DFT results

## OH-terminated amorphous SiO2 (4.1 OH nm⁻²), reaction O-H* + HfCl4 → O-HfCl3* + HCl at a full inhibitor layer of acetic acid (bound by AcOH + OH* → C2H3O2* + H2O; 3.4 per nm²), 1.45 nm² periodic slab model
r²SCAN+rVV10 results
remark: one patch of a glass that a learned potential made; the slab has a lower form
QTAIM charge of the reacting O atom at the transition state: -1.51 e
QTAIM charge of the reacting H atom at the transition state: 0.46 e
QTAIM charge of the reacting Hf atom at the transition state: 2.55 e
QTAIM charge of the reacting Cl atom at the transition state: -0.47 e

## OH-terminated amorphous HfO2 (6.7 OH nm⁻²), reaction O-H* + HfCp(NMe2)3 → O-Hf(C5H5)(NMe2)2* + HNMe2 (HfCp(NMe2)3 = (cyclopentadienyl)tris(dimethylamido)hafnium) at a full inhibitor layer of CF3COOH (bound by CF3COOH + OH* → C2O2F3* + H2O; 4.2 per nm²), 1.19 nm² periodic slab model
r²SCAN+rVV10 results
remark: an unconfirmed saddle; one patch of a glass that a learned potential made
QTAIM charge of the reacting O atom at the transition state: -1.26 e
QTAIM charge of the reacting H atom at the transition state: 0.52 e
QTAIM charge of the reacting Hf atom at the transition state: 2.36 e
QTAIM charge of the reacting N atom at the transition state: -1.22 e

## fluorinated α-Al2O3(0001), with 15.3 bridging F per nm², etch step *AlF3 + HF(g) → *AlF3-F + H (on 1 O) (HF splitting its H-F bond), 1.37 nm² cell
r²SCAN+rVV10 results
remark: charges from the smooth valence density
AIM atomic charge of the reacting O at the TS geometry: -1.57 e
AIM atomic charge of the reacting Al at the TS geometry: 2.55 e
AIM atomic charge of the reacting F at the TS geometry: -0.77 e
AIM atomic charge of the reacting H at the TS geometry: 0.64 e

## non-crystalline Si3N4 with 4.3 surface NH2 and 4.3 surface NH per square nanometer, reaction [C4H11O3Si]* + Ru(tmm)(CO)3 → [C4H11O3Si]Ru(tmm)(CO)2* + CO (Ru(tmm)(CO)3 = tricarbonyl(trimethylenemethane)ruthenium) at a full inhibitor layer of butyltrihydroxysilane (bound by Si(nBu)(OH)3 + NH2* → SiC4H11O3* + NH3; 3.4 per nm²), 1.16 nm² periodic slab model
r²SCAN+rVV10 results
remark: one patch of a glass that a learned potential made; the slab has a lower form
QTAIM charge of the reacting O atom at the transition state: -1.46 e
QTAIM charge of the reacting Ru atom at the transition state: 0.87 e
QTAIM charge of the reacting C atom at the transition state: 1.06 e

## Ru (0001), bare, reaction RuO4 → RuO3* + O* at a full inhibitor layer of isopropanol (bound by iPrOH → C3H7O* + ½ H2; 3.8 per nm²), less one molecule per cell,, 1.57 nm² periodic slab model
r²SCAN+rVV10 results
remark: an unconfirmed saddle
QTAIM charge of the reacting O atom at the transition state: -0.96 e

## a-MoO3 with 4.1 OH/nm² (Mo native oxide model), reaction O-H* + Ru(tmm)(CO)3 → O-Ru(CO)3(tmm·H)* (Ru(tmm)(CO)3 = tricarbonyl(trimethylenemethane)ruthenium), 1.46 nm² periodic slab model
r²SCAN+rVV10 results
remark: one patch of a glass that a learned potential made
QTAIM charge of the reacting O atom at the transition state: -0.93 e
QTAIM charge of the reacting H atom at the transition state: 0.36 e
QTAIM charge of the reacting Ru atom at the transition state: 0.94 e
QTAIM charge of the reacting C atom at the transition state: -0.25 e

## pristine monoclinic ZrO2(-111), etch step *Zr + *OH + HCl(g) → *Zr-Cl + H2O(g) (HCl turning OH into H2O; once the site has reacted with 1 HCl), in-plane supercell area: 1.33 nm2
r²SCAN+rVV10 results
Bader atomic charge of the reacting oxygen atom in the transition-state structure: -1.30 e
Bader atomic charge of the reacting chlorine atom in the transition-state structure: -0.37 e
Bader atomic charge of the reacting hydrogen atom in the transition-state structure: 0.38 e

## Cu native-oxide surrogate, Cu2O(100) with 5.6 bridging OH per square nanometer, reaction O-H* + RuCp2 → O-Ru(C5H5)* + CpH (RuCp2 = bis(cyclopentadienyl)ruthenium), 1.43 nm² periodic slab model
r²SCAN+rVV10 results
QTAIM charge of the reacting O atom at the transition state: -1.11 e
QTAIM charge of the reacting H atom at the transition state: 0.38 e
QTAIM charge of the reacting Ru atom at the transition state: 0.79 e

## OH-terminated amorphous TiO2 (4.1 OH nm⁻²), reaction Ru(tmm)(CO)3 → Ru(tmm)(CO)2* + CO (Ru(tmm)(CO)3 = tricarbonyl(trimethylenemethane)ruthenium) at a full inhibitor layer of bis(dimethylamino)dimethylsilane (bound by SiMe2(NMe2)2 + H* → SiC4H12N* + C2H7N; 2.0 per nm²), less one molecule per cell,, 1.46 nm² periodic slab model
r²SCAN+rVV10 results
remark: one patch of a glass that a learned potential made
QTAIM charge of the reacting O atom at the transition state: -1.09 e
QTAIM charge of the reacting Ru atom at the transition state: 0.88 e
QTAIM charge of the reacting C atom at the transition state: 1.14 e

## OH-terminated amorphous Ta2O5 (4.7 OH nm⁻²), reaction O-H* + HfCl4 → O-HfCl3* + HCl at a full inhibitor layer of butylphosphonic acid (bound by BuPO3H2 + OH* → PC4H10O3* + H2O; 4.7 per nm²), less one molecule per cell,, 1.27 nm² periodic slab model
r²SCAN+rVV10 results
remark: an unconfirmed saddle; one patch of a glass that a learned potential made; the reference layer relaxed to a lower form; the slab has a lower form
QTAIM charge of the reacting O atom at the transition state: -1.32 e
QTAIM charge of the reacting H atom at the transition state: 0.43 e
QTAIM charge of the reacting Hf atom at the transition state: 2.54 e
QTAIM charge of the reacting Cl atom at the transition state: -0.44 e